SnSi$_{2}$CGe$_{2}$ in #119, +1.6% (001) biaxial strain; GGA-PBEsol; mean in-plane stress σ$_{∥}$ (positive = tensile): 1.391 GPa
AgCuNiSn in F-43m, +1% biaxial strain in the (001) plane; GGA-PBE (remark: doubtful); mean in-plane stress σ$_{∥}$ (positive = tensile): 0.511 GPa
Sc2InGaN4 in P21/m, -2.4% biaxial strain in the (001) plane, other dimensions held; GGA-PBEsol; mean in-plane stress σ$_{∥}$ (positive = tensile): -13.54 GPa
Y$_{3}$Sc$_{2}$AlN$_{6}$ in #156, -3% equibiaxial strain in (0001), other strain components zero; GGA-PBE; mean in-plane stress σ$_{∥}$ (positive = tensile): -15.07 GPa
LiAgGa2S4 in I-42m, +2.4% biaxial strain in the (001) plane, other dimensions held; GGA-PBEsol; mean in-plane stress σ$_{∥}$ (positive = tensile): 2.919 GPa
monoclinic HfO$_{2}$, +1.2% (001) biaxial strain; r2SCAN meta-GGA; mean in-plane stress σ$_{∥}$ (positive = tensile): 5.282 GPa
Ge$_{2}$STe in #6, -1.6% (100) biaxial strain; GGA-PBE; mean in-plane stress σ$_{∥}$ (positive = tensile): -1.157 GPa
RuNi in R-3m, -1.6% biaxial strain in the (0001) plane; DFT-LDA (remark: doubtful); mean in-plane stress σ$_{∥}$ (positive = tensile): -11.70 GPa
Sn$_{3}$SiGe$_{4}$ in #156, -1.5% (11$\bar{2}$0) biaxial strain; GGA-PBE; mean in-plane stress σ$_{∥}$ (positive = tensile): -1.183 GPa
smithsonite (ZnCO$_{3}$), -1% (10$\bar{1}$0) biaxial strain; GGA-PBE (remark: doubtful); mean in-plane stress σ$_{∥}$ (positive = tensile): -1.776 GPa
Ni$_{3}$Cu$_{3}$Sn$_{2}$ in #25, -1% (001) biaxial strain; GGA-PBE (remark: doubtful); mean in-plane stress σ$_{∥}$ (positive = tensile): -1.848 GPa
Ba$_{4}$Nb$_{2}$O$_{9}$ in #176, +2.4% equibiaxial strain in (0001), other strain components zero; GGA-PBEsol; mean in-plane stress σ$_{∥}$ (positive = tensile): 4.586 GPa
Li$_{6}$MgCl$_{8}$ in #225, -2.25% equibiaxial strain in (110), other strain components zero; DFT-LDA; mean in-plane stress σ$_{∥}$ (positive = tensile): -2.277 GPa
In$_{3}$Ga$_{3}$N$_{4}$Sb$_{2}$ in #8, +1.5% (100) biaxial strain; GGA-PBEsol; mean in-plane stress σ$_{∥}$ (positive = tensile): 1.881 GPa
SnPbSeTe in P21/m, +2.4% biaxial strain in the (100) plane, other dimensions held; DFT-LDA; mean in-plane stress σ$_{∥}$ (positive = tensile): 2.356 GPa
AuSn2Sb2 in Aea2, +2% biaxial strain in the (001) plane, other dimensions held; GGA-PBEsol; mean in-plane stress σ$_{∥}$ (positive = tensile): 2.516 GPa
ScInGa$_{2}$O$_{6}$ in #8, +3% equibiaxial strain in (001), other strain components zero; GGA-PBEsol; mean in-plane stress σ$_{∥}$ (positive = tensile): 8.884 GPa
In2SeS in Pm, +2.4% biaxial strain in the (001) plane, other dimensions held; CHGNet 0.3.0+D3(BJ) (machine-learned potential); mean in-plane stress σ$_{∥}$ (positive = tensile): 1.214 GPa
Ba$_{2}$TiSnO$_{6}$ in #123, -2.25% (110) biaxial strain; GGA-PBEsol; mean in-plane stress σ$_{∥}$ (positive = tensile): -8.565 GPa
Sn5SiGe6 in P3m1, -3% biaxial strain in the (11-20) plane; DFT-LDA; mean in-plane stress σ$_{∥}$ (positive = tensile): -3.994 GPa
Sr$_{2}$HfTiO$_{6}$ in #25, +3% (010) biaxial strain; r2SCAN meta-GGA; mean in-plane stress σ$_{∥}$ (positive = tensile): 7.836 GPa
Au$_{4}$Zn in #166, +2.4% equibiaxial strain in (0001), other strain components zero; GGA-PBE; mean in-plane stress σ$_{∥}$ (positive = tensile): 5.627 GPa
TaW$_{6}$ in #12, -3.6% equibiaxial strain in (001), other strain components zero; r2SCAN meta-GGA; mean in-plane stress σ$_{∥}$ (positive = tensile): -30.42 GPa
Na$_{2}$BiSbO$_{6}$ in #146, +2% (0001) biaxial strain; GGA-PBE; mean in-plane stress σ$_{∥}$ (positive = tensile): 4.352 GPa